First-principles data

Within r2SCAN+U, rhombohedral Fe(H2PO4)3 (R-3c) (remark: has imaginary modes) is found to have a high-frequency edge of the phonon DOS of 3648 cm⁻¹ and an ω_LO,max at Γ of 3648 cm⁻¹.

Within r2SCAN+rVV10, Al4SbAs3 (P-43m) is found to have a high-frequency edge of the phonon DOS of 395 cm⁻¹, a centroid of the phonon DOS of 229 cm⁻¹, a θ_D (from mean phonon frequency) of 438 K, a largest phonon band gap of 102 cm⁻¹, a zero-point vibrational energy of 42.5 meV per atom and a c_v at 298 K of 0.390 J/g·K.

Within DFT-r2SCAN, dolerophanite (Cu2O(SO4)) is found to have a high-frequency edge of the phonon DOS of 1257 cm⁻¹ and an ω_LO,max at Γ of 1256 cm⁻¹.

rhombohedral SrNi3(CO3)4 (R32) was studied in r2SCAN+U, where its high-frequency edge of the phonon DOS equals 1608 cm⁻¹, its ω_LO,max at Γ equals 1608 cm⁻¹, its centroid of the phonon DOS equals 560 cm⁻¹, its θ_D (from mean phonon frequency) equals 1075 K, its largest phonon band gap equals 288 cm⁻¹ and its zero-point vibrational energy equals 104.2 meV per atom.

BaPbGeO4 (P212121) was studied in DFT-r2SCAN, where its high-frequency edge of the phonon DOS equals 790 cm⁻¹, its ω_LO,max at Γ equals 790 cm⁻¹, its centroid of the phonon DOS equals 294 cm⁻¹, its θ_D (from mean phonon frequency) equals 564 K, its largest phonon band gap equals 197 cm⁻¹ and its zero-point vibrational energy equals 54.7 meV per atom.

VSF3 (P21/c) was studied in r2SCAN+U, where its high-frequency edge of the phonon DOS equals 680 cm⁻¹, its centroid of the phonon DOS equals 281 cm⁻¹, its θ_D (from mean phonon frequency) equals 540 K, its largest phonon band gap equals 46 cm⁻¹, its zero-point vibrational energy equals 52.3 meV per atom and its c_v at 298 K equals 0.744 J/g·K.

Within DFT-r2SCAN, rhombohedral CaSnN2 (R-3m) is found to have a high-frequency edge of the phonon DOS of 621 cm⁻¹, an ω_LO,max at Γ of 621 cm⁻¹, a centroid of the phonon DOS of 331 cm⁻¹, a θ_D (from mean phonon frequency) of 635 K, a largest phonon band gap of 0 cm⁻¹ and a zero-point vibrational energy of 61.6 meV per atom.

tetragonal LaBiV2O8 (I-4m2) was studied in DFT-r2SCAN, where its high-frequency edge of the phonon DOS equals 937 cm⁻¹, its ω_LO,max at Γ equals 937 cm⁻¹, its centroid of the phonon DOS equals 354 cm⁻¹, its θ_D (from mean phonon frequency) equals 678 K, its largest phonon band gap equals 262 cm⁻¹ and its zero-point vibrational energy equals 65.8 meV per atom.

Within r2SCAN+rVV10, monoclinic Ba2GaSnP (P21/m) (remark: may be too low, without LO-TO splitting) is found to have a high-frequency edge of the phonon DOS of 369 cm⁻¹.

Within r2SCAN+U, Mg5VO6 (C2/m) is found to have a high-frequency edge of the phonon DOS of 685 cm⁻¹, an ω_LO,max at Γ of 685 cm⁻¹, a centroid of the phonon DOS of 390 cm⁻¹, a θ_D (from mean phonon frequency) of 749 K, a largest phonon band gap of 0 cm⁻¹ and a zero-point vibrational energy of 72.6 meV per atom.

Within DFT-r2SCAN, cubic Zr3Al (Pm-3m) is found to have a high-frequency edge of the phonon DOS of 262 cm⁻¹, a centroid of the phonon DOS of 169 cm⁻¹, a θ_D (from mean phonon frequency) of 325 K, a largest phonon band gap of 34 cm⁻¹, a zero-point vibrational energy of 31.5 meV per atom and a c_v at 298 K of 0.312 J/g·K.

Pt2SnSe6 (C2/m) was studied in r2SCAN+rVV10, where its high-frequency edge of the phonon DOS equals 240 cm⁻¹, its centroid of the phonon DOS equals 159 cm⁻¹, its θ_D (from mean phonon frequency) equals 305 K, its largest phonon band gap equals 0 cm⁻¹, its zero-point vibrational energy equals 29.6 meV per atom and its c_v at 298 K equals 0.216 J/g·K.

cubic Li6GeBr8 (Fm-3m) was studied in DFT-r2SCAN, where its high-frequency edge of the phonon DOS equals 348 cm⁻¹, its centroid of the phonon DOS equals 131 cm⁻¹, its θ_D (from mean phonon frequency) equals 252 K, its largest phonon band gap equals 0 cm⁻¹, its zero-point vibrational energy equals 24.5 meV per atom and its c_v at 298 K equals 0.477 J/g·K.

LiCaN (Pnma) was studied in DFT-r2SCAN, where its high-frequency edge of the phonon DOS equals 640 cm⁻¹, its centroid of the phonon DOS equals 339 cm⁻¹, its θ_D (from mean phonon frequency) equals 651 K, its largest phonon band gap equals 0 cm⁻¹, its zero-point vibrational energy equals 63.1 meV per atom and its c_v at 298 K equals 0.968 J/g·K.

Within DFT-r2SCAN, phosgenite (Pb2(CO3)Cl2) is found to have a high-frequency edge of the phonon DOS of 1572 cm⁻¹, an ω_LO,max at Γ of 1572 cm⁻¹, a centroid of the phonon DOS of 350 cm⁻¹, a θ_D (from mean phonon frequency) of 672 K, a largest phonon band gap of 305 cm⁻¹ and a zero-point vibrational energy of 65.1 meV per atom.

Within DFT-r2SCAN, hexagonal ScBe5 (P6/mmm) is found to have a high-frequency edge of the phonon DOS of 710 cm⁻¹, a centroid of the phonon DOS of 447 cm⁻¹, a θ_D (from mean phonon frequency) of 857 K, a largest phonon band gap of 0 cm⁻¹, a zero-point vibrational energy of 83.1 meV per atom and a c_v at 298 K of 1.13 J/g·K.

Within r2SCAN+U, trigonal Sr2LaFe3O9 (P-3m1) (remark: has imaginary modes; may be too low, without LO-TO splitting) is found to have a high-frequency edge of the phonon DOS of 730 cm⁻¹.

tetragonal Pd2OF2 (I41/amd) was studied in DFT-r2SCAN, where its high-frequency edge of the phonon DOS equals 703 cm⁻¹ and its ω_LO,max at Γ equals 703 cm⁻¹.

Within r2SCAN+rVV10, MnSn4Te5 (I4) (remark: may be too low, without LO-TO splitting) is found to have a high-frequency edge of the phonon DOS of 144 cm⁻¹.

Within DFT-r2SCAN, Sr2Ru2O7 (Fd-3m) (remark: has imaginary modes; may be too low, without LO-TO splitting) is found to have a high-frequency edge of the phonon DOS of 701 cm⁻¹.

ErCd (Pm-3m) was studied in DFT-r2SCAN, where its high-frequency edge of the phonon DOS equals 131 cm⁻¹, its centroid of the phonon DOS equals 84 cm⁻¹, its θ_D (from mean phonon frequency) equals 162 K, its largest phonon band gap equals 0 cm⁻¹, its zero-point vibrational energy equals 15.7 meV per atom and its c_v at 298 K equals 0.176 J/g·K.

trigonal Al4Cr2O9 (P-3c1) was studied in r2SCAN+U, where its high-frequency edge of the phonon DOS equals 820 cm⁻¹, its centroid of the phonon DOS equals 474 cm⁻¹, its θ_D (from mean phonon frequency) equals 910 K, its largest phonon band gap equals 0 cm⁻¹, its zero-point vibrational energy equals 88.2 meV per atom and its c_v at 298 K equals 0.688 J/g·K.

As measured, ZnS (phase not stated) has a Debye temperature of 315 K. Within DFT-r2SCAN, trigonal ZnS (P3m1) is found to have a high-frequency edge of the phonon DOS of 343 cm⁻¹, a centroid of the phonon DOS of 213 cm⁻¹, a θ_D (from mean phonon frequency) of 409 K, a largest phonon band gap of 65 cm⁻¹, a zero-point vibrational energy of 39.6 meV per atom and a c_v at 298 K of 0.462 J/g·K.

Within DFT-r2SCAN, trigonal SrAl2C2 (P-3m1) is found to have a high-frequency edge of the phonon DOS of 704 cm⁻¹, an ω_LO,max at Γ of 704 cm⁻¹, a centroid of the phonon DOS of 379 cm⁻¹, a θ_D (from mean phonon frequency) of 728 K, a largest phonon band gap of 0 cm⁻¹ and a zero-point vibrational energy of 70.6 meV per atom.

Measurements on Al2O3 (phase not stated) find a Debye temperature of 980 K. monoclinic Al2O3 (C2/m) was studied in DFT-r2SCAN, where its high-frequency edge of the phonon DOS equals 969 cm⁻¹, its ω_LO,max at Γ equals 969 cm⁻¹, its centroid of the phonon DOS equals 492 cm⁻¹, its θ_D (from mean phonon frequency) equals 944 K, its largest phonon band gap equals 0 cm⁻¹ and its zero-point vibrational energy equals 91.5 meV per atom.

Within r2SCAN+U, MgMnP2O7 (C2) is found to have a high-frequency edge of the phonon DOS of 1228 cm⁻¹, an ω_LO,max at Γ of 1218 cm⁻¹, a centroid of the phonon DOS of 495 cm⁻¹, a θ_D (from mean phonon frequency) of 950 K, a largest phonon band gap of 206 cm⁻¹ and a zero-point vibrational energy of 92.1 meV per atom.

Bi2CoRuO8 (Cmmm) was studied in r2SCAN+U (remark: may be too low, without LO-TO splitting), where its high-frequency edge of the phonon DOS equals 681 cm⁻¹.

Within r2SCAN+rVV10, monoclinic TaOI2 (C2/m) is found to have a high-frequency edge of the phonon DOS of 897 cm⁻¹, an ω_LO,max at Γ of 734 cm⁻¹, a centroid of the phonon DOS of 189 cm⁻¹, a θ_D (from mean phonon frequency) of 363 K, a largest phonon band gap of 112 cm⁻¹ and a zero-point vibrational energy of 35.2 meV per atom.

Within DFT-r2SCAN, monoclinic MgTiSiO5 (Cc) is found to have a high-frequency edge of the phonon DOS of 1057 cm⁻¹, an ω_LO,max at Γ of 1048 cm⁻¹, a centroid of the phonon DOS of 450 cm⁻¹, a θ_D (from mean phonon frequency) of 864 K, a largest phonon band gap of 111 cm⁻¹ and a zero-point vibrational energy of 83.8 meV per atom.

Within DFT-r2SCAN, Ca2GaVO6 (P21/c) is found to have a high-frequency edge of the phonon DOS of 799 cm⁻¹, a centroid of the phonon DOS of 347 cm⁻¹, a θ_D (from mean phonon frequency) of 665 K, a largest phonon band gap of 113 cm⁻¹, a zero-point vibrational energy of 64.5 meV per atom and a c_v at 298 K of 0.655 J/g·K.

monoclinic VAs2O7 (P21) was studied in r2SCAN+U, where its high-frequency edge of the phonon DOS equals 984 cm⁻¹, its ω_LO,max at Γ equals 983 cm⁻¹, its centroid of the phonon DOS equals 423 cm⁻¹, its θ_D (from mean phonon frequency) equals 811 K, its largest phonon band gap equals 137 cm⁻¹ and its zero-point vibrational energy equals 78.6 meV per atom.

Within r2SCAN+U, monoclinic SrLaMnTaO6 (Pc) is found to have a high-frequency edge of the phonon DOS of 759 cm⁻¹, an ω_LO,max at Γ of 759 cm⁻¹, a centroid of the phonon DOS of 300 cm⁻¹, a θ_D (from mean phonon frequency) of 576 K, a largest phonon band gap of 74 cm⁻¹ and a zero-point vibrational energy of 55.9 meV per atom.